Computed values

Task: estimate the r²SCAN result for Ga₅MoEr (P4/mmm) (remark: 4f moments left out).
Answer: max. atomic moment 0.84 Bohr magnetons, magnetic polarization J 0.09 T, unsigned degree of spin polarisation at E_F 5 % and energy gain of the FM state over the most stable alternative spin configuration 11 meV per magnetic atom

Task: estimate the r2SCAN+U result for VAgF₇ (C2/m).
Answer: max. atomic moment 0.42 Bohr magnetons, magnetic polarization J 0.00 T and energy gain of the FM state over the most stable alternative spin configuration -49 meV per magnetic atom

Task: estimate the PBE result for Fe₄SrBaO₈ (P3̄1m).
Answer: max. atomic moment 3.16 Bohr magnetons, magnetic polarization J 0.00 T and energy gain of the FM state over the most stable alternative spin configuration -662 meV per magnetic atom

Q: What does r²SCAN give for PtY₃ (Pnma)?
A: The max. atomic moment is 0.06 Bohr magnetons, the magnetic polarization J is 0.06 T, the unsigned degree of spin polarisation at E_F is 15 % and the energy gain of the FM state over the most stable alternative spin configuration is 8 meV per magnetic atom.